Simulation summary

BEEF-vdW run on TiHfGe₂O₈ (space group Imm2, orthorhombic), +0.75% isotropic strain within the (001) plane finished: E_strain = 0.999 meV/atom, mean in-plane stress (negative in compression) = 2.280 GPa
PET-OMAD-S (machine-learned potential) run on AlIrTcTa (space group P4₂/mmc, tetragonal) finished: V/N = 14.7 Å^3/atom
MACE-MPA-0 (machine-learned potential) run on CoSr₂N₂O₈ (space group C2/m, monoclinic) finished: lowest optical phonon frequency at Γ (imaginary shown as negative) = 45.25 1/cm
M06-SX run on Mo₃Cr₄ (space group C2/m, monoclinic) finished: calculated energy band gap = 0.00 eV
PBEsol+D3(BJ) run on Cd₃MgSSe₃ (space group P3m1, trigonal), -1.5% isotropic strain within the (0001) plane finished: calculated direct band gap = 0.867 eV
GGA-PBEsol run on Sn₆InCu (space group R3̄, rhombohedral) finished: enthalpy of formation = 0.04 eV/atom
mBJ run on SnTiZrPb₃O₉ (space group Cm, monoclinic), -1.5% isotropic strain within the (010) plane (remark: doubtful) finished: conduction-band effective mass = 2.12 mₑ
SOGGA run on Al₂NiRu₄W (space group R3̄m, rhombohedral) finished: near-Fermi-level density of states (DOS, window half-width ≈ 0.2 eV) = 0.708 states/eV per atom
rev-vdW-DF2 run on V₃S₂Te₄ (space group P3m1, trigonal), spin-restricted finished: V/N = 22.3 Å^3/atom
GGA-PBEsol run on ScY₃O₆ (space group R3̄, rhombohedral), +0.75% isotropic strain within the (101̄0) plane (remark: doubtful) finished: hole effective mass (harmonic mean over directions) = 1.586 mₑ
MACE-MPA-0 (machine-learned potential) run on Al₄CuCo₂Ni (space group R3̄m, rhombohedral) finished: enthalpy of formation = -0.50 eV/atom
SevenNet-0 (machine-learned potential) run on BaB₂PbO₆ (space group R3̄, rhombohedral) finished: enthalpy of formation = -2.19 eV/atom